Q: What does PBEsol+SOC give for Ba2AlSi3 [Imm2] (using the Ca2AlSi3 cell parameters)?
A: The density of states N(E) averaged over approximately EF ± 0.2 eV is 0.466 states/eV per atom.